Simulation summary

1. NiFe (P4/nmm): WC net magnetic moment 1.45 μB per atom [observed: Fe0.5Ni0.5 (alloy, Fm-3m): saturation moment per atom = 1.56 μB (single crystal, 300 K, disordered, volume magnetization)]
2. Sc2S2Te (I4/mmm): SevenNet-l3i5 (machine-learned potential) volume 23.1 Å³ per atom
3. NbS (P63/mmc), wurtzite starting geometry: rSCAN mean Fermi velocity 3.709 10⁵ m/s
4. Sc6PBi5 (C2/m): HSE calculated band gap 0.00 eV
5. Hg3MgS2Se2 (R3m): SevenNet-l3i5 (machine-learned potential) elastic constant C44 12.36 GPa, Poisson's ratio (Hill average) 0.357, longitudinal speed of sound in a polycrystal 3.184 km/s, transverse speed of sound in a polycrystal 1.501 km/s, elastic Debye temperature 165.7 K
6. GaCoLuO4 (Cm): PBEsol+DMFT largest lasting moment of a d shell in the paramagnet 2.865 μB, largest instantaneous moment of a d shell 2.890 μB
7. Cd3Hg2SnSe6 (C2), lattice parameters set to SnHg2Zn3Se6 values: GGA-PBEsol calculated band gap 0.00 eV
8. Co3Pt2Cu (C2/m): MACE-MPA-0 (machine-learned potential) bulk modulus 204 GPa
9. MnBa2P2O8 (C2/m), ε_biax = -1.6% in the (001) plane: r²SCAN mean electron effective mass 1.23 electron masses
10. Sn2ZrSe5Te (P3m1): PET-OMat-S (machine-learned potential) (remark: doubtful: it includes the strain energy of another functional's geometry) formation energy -0.62 eV per atom
11. Co2Na2O3F2 (C2): PBE+U volume 14.8 Å³ per atom
12. Bi2MoO6 (Aea2): GGA-PBEsol mean electron effective mass 1.40 electron masses
13. GaSb5Te9 (P3m1): r²SCAN+D3(BJ) calculated band gap 0.00 eV
14. AlAgY (Pnma): PET-OMat-S (machine-learned potential) bulk modulus 72 GPa
15. SeOH2 (Pca21), under 4.5 GPa pressure: r²SCAN+D3(BJ) volume 10.2 Å³ per atom
16. γ-TiCu (P4/nmm), +1.5% shear strain between [110] and [001]: GGA-PBEsol density of states within about 0.2 eV of the Fermi level 0.603 states/eV per atom, mean Fermi velocity 3.876 10⁵ m/s, energy relative to the unstrained cell 0.941 meV/atom, shear stress 1.450 GPa